Calculated properties

* kononovite (NaMgSO4F): DFT-HSE06 electronic permittivity 2.24, refractive index 1.50, birefringence 0.016, reflectance below the gap 0.040, electronic polarisability 6.39 Å³ per formula unit
* La2Ti2O7 in Cmc21: DFT-HSE06 electronic permittivity 4.71, refractive index 2.17, birefringence 0.075, reflectance below the gap 0.136, electronic polarisability 18.4 Å³ per formula unit
* Bi2GeO5 in No. 8: DFT-r2SCAN electronic permittivity 4.52, ionic permittivity 16.1, refractive index 2.13, birefringence 0.287, reflectance below the gap 0.130, electronic polarisability 16.8 Å³ per formula unit
* LaAgW2O8 in P-1: DFT-HSE06 electronic permittivity 4.21, refractive index 2.05, birefringence 0.153, reflectance below the gap 0.119, electronic polarisability 20.5 Å³ per formula unit
* bismuth iron scandium oxide (BiFe2ScO6) in No. 146: r2SCAN+U and HSE06 electronic permittivity 5.82, ionic permittivity 25.1, refractive index 2.41, birefringence 0.099, reflectance below the gap 0.171, electronic polarisability 17.2 Å³ per formula unit
* Mg2SnGeN4 in Pmn21: DFT-r2SCAN electronic permittivity 5.12, ionic permittivity 4.05, refractive index 2.26, birefringence 0.154, reflectance below the gap 0.150, electronic polarisability 14.1 Å³ per formula unit
* silver indium aluminum oxide (Ag2InAlO4) in No. 164: DFT-r2SCAN electronic permittivity 5.22, ionic permittivity 4.60, refractive index 2.28, birefringence 0.069, reflectance below the gap 0.153, electronic polarisability 14.3 Å³ per formula unit
* CuSbBO5 in No. 15: DFT-HSE06 electronic permittivity 3.76, refractive index 1.94, birefringence 0.167, reflectance below the gap 0.102, electronic polarisability 9.54 Å³ per formula unit